Simulation summary

Crystal; Space group; Case; Method; Remark; Result
hydroxylated hexagonal La2O3(0001), with 10.0 OH per nm²; -; reaction O-H* + AlMe3 → O-AlMe2* + CH4 (first ligand exchange), 1.20 nm² cell; transition-state theory on RPBE//r2SCAN+rVV10; r2SCAN+rVV10 missed its lab check on barriers; "log10 k_ads→TS (k in s⁻¹) at 100 °C 1.8; log10 k_ads→TS (k in s⁻¹) at 200 °C 4.1; log10 k_ads→TS (k in s⁻¹) at 300 °C 5.5; log10 k_ads→TS (k in s⁻¹) at 400 °C 6.5"
underdense amorphous InGaZnO4 of density 4.75 g/cm³; -; "Zn atom (neighbours O at 1.92 and 1.94 Å; H at 1.53 Å; nearest metal Zn at 2.87 Å; 1.53 Å from the defect) at an O vacancy with one H 3.0 Å away (charge -1; as H on metal; the missing O was bonded to 2 In and 1 Zn; the metals nearest to the vacant site are In at 1.4 Å, In at 2.4 Å, Zn at 2.6 Å, Ga at 3.1 Å and In at 3.7 Å)"; HSE06 ΔSCF on r2SCAN geometries; "not checked against measurements; a learned potential made the glass; metals trap two of the electrons, and in HSE06 such forms are almost never as stable as charge +1; without the cell's charged background, about 0.2 eV higher per unit of positive charge"; ΔEB(Zn 2p) with respect to the pristine-film Zn average -0.84 eV
an O vacancy in amorphous In-Ga-Zn oxide (In:Ga:Zn = 4:1:1); -; 23 sampled sites that can trap electrons, Fermi level at the conduction band minimum; DD-PBE0; "a learned potential made the glass; not checked against measurements"; "fraction of sites where charge state +2 has the lowest formation energy 52 %; fraction of sites where charge state 0 has the lowest formation energy 48 %"
InAl3P4; P-43m; Cu on In's site, an ordered alloy, in the growth that favours it most, with chemical potentials relative to the elements of -0.08 eV for Cu and -0.54 eV for In; r2SCAN with HSE06 band edges; "the defect may not keep this charge in a larger cell; not checked against measurements"; formation energy (charge +2, Fermi level at VBM) 2.52 eV
In2O3 in the amorphous state; -; "O atom (bonded to 4 In; 3.03 Å from the defect) at interstitial H (charge -1; as a hydroxyl; nearest metals In at 2.5 Å, In at 2.7 Å, In at 2.8 Å, In at 2.9 Å and In at 2.9 Å)"; LAK on r2SCAN geometries; "such values missed their lab check; a learned potential made the glass; it may ionize in a larger cell; metals trap two of the electrons, and in HSE06 such forms are almost never as stable as charge +1; includes a lasting rearrangement of the glass"; C_Q(¹⁷O) 1.23 MHz
rupture of the Si–N linkage of Si(NH2)(OH)2–N(SiH3)2 (a molecular model of silicon nitride) by HF and H3O⁺ acting together in water; -; 3 more waters included explicitly, 1 mol dm⁻³ etchant with its components already associated, proceeds associatively; PBE0-D3(BJ)/SMD//B3LYP-D4; this method missed its lab check; Gibbs free energy of the reactant complex relative to the separated reactants at 25 °C -24.7 kJ/mol
GaEt3 adsorbed on bare GaAs(110); -; coverage 0.74 per nm², reacted: split into GaC4H10 (on As) and C2H5 (on Ga), 1 Ga-C bond opened; RPBE-D3//r2SCAN+rVV10; "the same calculation in r2SCAN+rVV10 missed its lab check; other products may be lower"; reactive adsorption energy from the gas (negative if exothermic) -1.42 eV
trigonal lithium metaniobate; -; Ar_i; DD-RSH-CAM; "the guest may have taken a host atom's site; this charge state isn't settled"; nearest-neighbour distance dNN of Ar (neighbour: O), charge -1 2.41 Å
amorphous In-Ga-Zn-O (In:Ga:Zn = 1:1:2); -; "O atom (bonded to 1 Ga and 2 Zn; 2.92 Å from the defect) at an O vacancy holding one H (charge +1; as H on metal; the missing O was bonded to 1 Ga and 2 Zn; nearest metals Ga at 1.9 Å, Zn at 1.9 Å, Zn at 2.5 Å, Ga at 3.3 Å and Zn at 3.4 Å)"; r2SCAN meta-GGA; "not checked against measurements; a learned potential made the glass; without the cell's charged background, about 0.2 eV higher per unit of positive charge; with the core hole its sign may differ"; "ΔEB(O 1s, initial state) with respect to the pristine-film O average -0.01 eV; O 1s binding energy shift without final-state effects, relative to the same atom in the absence of the defect 0.29 eV"
H2O(ads) on Ru(0001) at a preadsorbed p-cymene coverage of 0.6 nm⁻²; -; 1.59 nm² cell, cymene: p-cymene; RPBE//rev-vdW-DF2; the same calculation in rev-vdW-DF2 missed its lab check on clean surfaces; energy of adsorption (negative = exothermic) -0.11 eV
NH2O⁻ attack on a Si(GeH3)2(OH)-GeH3 cluster representing SiGe with Si–Ge bond rupture in aqueous medium; -; 3 added explicit waters, c(etchant) = 1 mol/L, along the associative path; r2SCAN-D4/SMD//B3LYP-D4; "this method missed its lab check; ωB97M-V's barriers for Ge and SiGe are far above those from measured etch rates"; "free energy of activation ΔG_act (25 °C, max. rise from reactants or any prior minimum) 40.1 kJ/mol; log10 of the Eyring rate constant per bond (s⁻¹) at 25 °C and 1 M etchant 5.8"
dissociation of adsorbed CH3CH(CH3)OH to adsorbed CH3CH(CH2)OH and H on Ir(111) with 3.1 preadsorbed acetylacetonate ligands per nm²; -; 1.61 nm² cell, acac: acetylacetonate; harmonic transition-state theory on RPBE//rev-vdW-DF2; "the layer has a lower arrangement that the search missed; the layer rearranges into a higher form than its reference, and a lower one may exist; the search may have missed a lower arrangement of the layer; may be too fast, as any rise to the separated fragments isn't counted; the reactant is unbound in this method, so this means little"; "log₁₀ of the forward rate constant kf (s⁻¹) at 200 °C -2.1; log₁₀ of the forward rate constant kf (s⁻¹) at 300 °C 0.4; log₁₀ of the forward rate constant kf (s⁻¹) at 400 °C 2.1"
sapphire (aluminium oxide); -; Ca_Al–Hf_Al complex, charge +2, spin 1, about C1 symmetry, nucleus: Al with 6 O at 1.79 to 2.20 Å, 2.2 Å from the atom with the most spin; PBEsol on HSE06 geometries; -; "²⁷Al CQ -6.80 MHz; Voronoi spin population of the atom -0.002 electrons"
single Zn adatom at an A-type step on Zn(0001); -; -; transition-state theory on PBEsol with r2SCAN+rVV10's prefactor; "the same calculation in r2SCAN+rVV10 missed its lab check on barriers; the prefactor is assumed, and may be tenfold off"; exchange rate per path for step descent at 25 °C 2.9e+10 s⁻¹
zinc-blende SiGe; F-43m; vacancy of Ge next to interstitial O, an ordered alloy, net spin 1 μB at charge -1 and 0 μB at charge -2; DD-r2SCAN; "the same atoms are lower as another defect; such values missed their lab check"; "Eem^vert (e⁻ capture, initial q = -1) 0.12 eV; vertical absorption energy for exciting an electron from the defect at charge -2 to the conduction band 0.41 eV; classical (Franck-Condon) emission energy for radiative hole capture at charge -2 0.68 eV; vertical photoionisation energy for hole release from charge state -1 0.98 eV"
Si(001)–Si4O5N2 interface; -; "O atom (bonded to 2 Si at 1.62 to 1.67 Å with an angle of 129°; 1.9 Å from the defect's centre; 5.2 Å into the amorphous Si4O5N2 from the other interface) at a Si dangling bond (backed by two N and one O) with added F (charge 0; 4.1 Å into the amorphous Si4O5N2 from the interface) in a stack"; r2SCAN ΔSCF on HSE06 geometries; "atoms' shifts narrowly missed their lab check; one small model of the interface"; change in the same atom's O 1s binding energy on introducing the defect 0.30 eV
O dangling bond (backed by two Hf) with Cl in place of the O near the interface of amorphous HfO2 on monolayer MoS2; -; at a depth of 1.2 Å in amorphous HfO2 from interface 2; HSE06+D3(BJ); "one site in one model; shallow levels aren't counted"; q (stable for all EF in the 1L-MoS2 gap) 0.00 e
Si3H8* → SiH3SiH2* + SiH3* on I-precovered, Si-terminated NbSi2(10-12) (5.2 I/nm²); -; 1.53 nm² of surface per periodic cell; harmonic transition-state theory on rev-vdW-DF2; "this method missed its lab check on clean surfaces' barriers; an adsorbed state may be short-lived; DFT didn't follow the whole path"; "log₁₀ of the forward rate constant kf (s⁻¹) at 200 °C 2.2; log₁₀ of the forward rate constant kf (s⁻¹) at 300 °C 3.8; log₁₀ of the forward rate constant kf (s⁻¹) at 400 °C 5.0"
amorphous gallium zinc oxide with an atomic Ga:Zn ratio of 1:2; -; "O atom (bonded to 1 Ga and 3 Zn; 3.15 Å from the defect) at interstitial H (charge -1; as H on metal; nearest metals Zn at 1.6 Å, Zn at 2.0 Å, Zn at 2.4 Å, Ga at 2.5 Å and Ga at 2.9 Å)"; r2SCAN meta-GGA; "such values missed their lab check; a learned potential made the glass; usually not the lowest form at this charge; includes a lasting rearrangement of the glass"; "C_Q(¹⁷O) 2.50 MHz; EFG tensor asymmetry 0.70"
missing N atom near the interface of a Si3N4 film on GaN(1-100); -; layer: amorphous Si3N4, distance from interface 2: 5.2 Å, bonded atoms: 3 Si; HSE06 hybrid DFT; "one site in one model; a metastable level; its rebonding leaves an atom further out short of a bond; this method missed its lab check"; "vertical charge transition level above the GaN VBM (charge +2 → +3) 1.32 eV; ionic relaxation energy in charge state +3 after a vertical transition from charge state +2 1.49 eV; configuration coordinate displacement ΔQ for the +3/+2 transition 2.9 amu^½ Å"
Al(CH3CH(CH2)CH3)3 adsorbed on Al-terminated RuAl(100) precovered with 1.2 chd per nm²; -; 1.61 nm² cell, chd: 1,3-cyclohexadiene; rev-vdW-DF2; -; "length of the longest Al-C bond within the adsorbed species 2.00 Å; longest C-C bond length in the adsorbate 1.54 Å"
fifth intermediate in the aqueous cleavage of the Si-O bond of Si(NH2)(OH)2-OSiH3 (a cluster model of silicon oxynitride) by H3PO4 with H3O⁺; -; "3 further explicit waters, etchant at 1 mol/L, its parts already together, associative path; at this point: adduct"; ωB97M-V/SMD//B3LYP-D4; -; "Wiberg bond order between the central Si and the leaving O 0.38; central Si atomic charge (IAO) 1.88 e; q_IAO(leaving O) -0.82 e"
unmodified copper (110); -; ordered monolayer of the amine C18H39N (R-NH2 → RNH2*, R = octadecyl), coverage 4.46 molecules nm⁻², 2 per surface cell; rev-vdW-DF2; "this kind of calculation missed its lab check; such tilts were far too large"; tail tilt ⟨θ⟩ from the surface normal 38 deg
zirconium-doped InP (F-43m) with a dopant concentration of 6.1×10²⁰ atoms/cm³ (3.12% of the indium replaced); -; dopants neutral and periodically arranged, cell fixed at undoped r2SCAN+rVV10, Wyckoff site symmetry -42m, no SOC; r2SCAN meta-GGA; "not checked against measurements; another form is close in energy, and other methods may prefer it; dopant states pin the Fermi level, so the carrier count is an estimate"; "spectral weight of the unfolded conduction band at the hypothetical EF for n = N_dopant 84 %; Zr-derived fraction of the conduction band (CB) at the nominal Fermi level for one electron per impurity 8.4 %; conduction-band character from the original atom on the dopant site before substitution, at the one-electron-per-dopant Fermi level 1.9 %"
free-standing (110) slab of tetragonal (P42/nmc) Hf0.5Zr0.5O2 with 6 cation layers; -; indices based on a 3.6 × 3.6 × 5.2 Å unit cell, alternating Hf/Zr layers, 2 NH substituted for O per 26 Å² on each side; r2SCAN+rVV10; "not checked against measurements; it may have no barrier to the lower form; only metastable"; energy relative to the most stable structure found for this film 108 meV per cation
transition state of the gas-phase abstraction Hf(N(CH3)2)4 + CH3 → Hf(CH3NCH2)(N(CH3)2)3 + CH4; -; S = 1/2 pathway; ωB97X-D3(BJ); -; "bond-breaking C···H distance 1.27 Å; Mayer bond order for the C-H bond being cleaved 0.61; bond-forming C···H distance 1.47 Å; MBO of the forming C–H bond 0.43"
bare tetragonal SrTiO3(001), TiO2-ended; -; ordered monolayer of the alcohol C12H26O (R-OH → RO* + H*, R = dodecyl, H* on a surface anion), 4.95 molecules per nm², 3 per cell; optB88-vdW on rev-vdW-DF2 geometries; "not checked against measurements; protons moved, so the layer isn't quite the equation's product"; energy of reaction per attached molecule starting from the unfunctionalised substrate and the gas (negative if downhill) -2.74 eV
H-precovered (19.2 nm⁻²), Al-terminated θ-CuAl2(001) with adsorbed HI; -; 1.46 nm² of surface per periodic cell; rev-vdW-DF2; "this method missed its lab check on clean surfaces; the surface itself rearranges"; energy of adsorption (negative = exothermic) -0.21 eV
Mo(110) (clean surface); -; "C atom (bonded to H and 2 C, and to Mo of the surface; C-C 1.47 Å, C-surface Mo 2.25 Å; one of 2 alike) of intact adsorbed (benzene)(1,3-cyclohexadiene)ruthenium, adsorbed at an areal density of 0.89/nm²"; PBEsol ΔSCF on r2SCAN+rVV10 geometries; "its lab check passed, but had no case like this; partly dissociated, with a bond stretched by over 18%"; C 1s binding energy (referenced to the Fermi level, calibrated to one measured line) 283.91 eV
Sb_6 cluster on the clean wurtzite ZnO(10-10) surface; -; most stable 3D or vertical isomer; r2SCAN+rVV10; -; "shortest Sb-Sb distance in the cluster 2.82 Å; minimum distance to surface O atoms 2.06 Å; net atomic charge summed over the cluster, Bader method 1.01 e; μ_spin(cluster), Hirshfeld 0.0 Bohr magnetons; energy to detach the cluster from the support with its shape held frozen (positive if bound) 6.21 eV"
α-cristobalite SiO2(101) slab with 4.9 single Si–OH groups per square nanometer of surface; -; "reaction O-Zr(C5H5)(NMe2)(OH)* + H2O → O-Zr(C5H5)(OH)2* + HNMe2 (co-reactant's ligand exchange; following O-H* + ZrCp(NMe2)3 → O-Zr(C5H5)(NMe2)2* + HNMe2 and then O-Zr(C5H5)(NMe2)2* + H2O → O-Zr(C5H5)(NMe2)(OH)* + HNMe2; the grafted Zr is bonded to one O of the surface), calculated in a cell of 1.63 square nanometers"; transition-state theory on r2SCAN+rVV10; this method missed its lab check on barriers; "log10 surface reaction rate constant (s⁻¹, from the adsorbed state, 100 °C) 9.3; log10 surface reaction rate constant (s⁻¹, from the adsorbed state, 200 °C) 10.4; log10 surface reaction rate constant (s⁻¹, from the adsorbed state, 300 °C) 11.0; log10 surface reaction rate constant (s⁻¹, from the adsorbed state, 400 °C) 11.5"
amorphous In-Ga-Zn oxide (In:Ga:Zn = 3:1:1); -; O atom (bonded to 2 In and 2 Ga at 1.89 to 2.44 Å), defect-free, quenched sample 8; r2SCAN meta-GGA; "such values missed their lab check; a learned potential made the glass"; "C_Q(¹⁷O) -3.23 MHz; EFG tensor asymmetry 0.68"